First-principles data

At the HSE06 ΔSCF level, an O atom (bonded to 2 Si at 1.61 to 1.64 Å with an angle of 147°; 2.6 Å into the amorphous SiO2 from the Si/SiO2 interface at the channel's lower face) in a stack of Hf0.5Zr0.5O2/SiO2/Si(001) (remark: atoms' shifts narrowly missed their lab check; one small model of the interface) shows a core-level O 1s binding-energy shift (relative to the mean line inside the amorphous SiO2 on the channel's upper face) of -0.01 eV. According to ωB97X-D3(BJ), gaseous MoO2(NEtMe)⁺ (singlet, cation of: (ethylmethylamido)dioxomolybdenum) has a Hirshfeld charge on the Mo atom of 1.15 e, a least positive Hirshfeld charge on one O atom of -0.27 e, a most positive Hirshfeld charge on one O atom of -0.25 e and a Hirshfeld charge on the ethylmethylamido ligand of 0.38 e. According to r2SCAN, Ga-doped wurtzite Al0.67Sc0.33N with Ga on 8.33% of cation sites (stress-free, one quasi-random Al28Sc16Ga4N48 cell, lowest unconstrained path found for polarization reversal in 48 formula units) (remark: not checked against measurements) has a switching barrier of 63.5 meV per formula unit. According to LAK with a full core hole on r²SCAN geometries, the mean spectrum of 8 random O atoms in amorphous InGaZnO4 (cooled at 270 K/ps) (defect-free, quenched sample 4, 1 eV broadening, energy scale calibrated to ZnO's measured peak) (remark: not checked against measurements; a learned potential made the glass) has a peak cross-section of the O K-edge absorption (1st of 2 peaks) of 0.91 Mb and a peak cross-section of the O K-edge absorption (2nd of 2 peaks) of 0.70 Mb.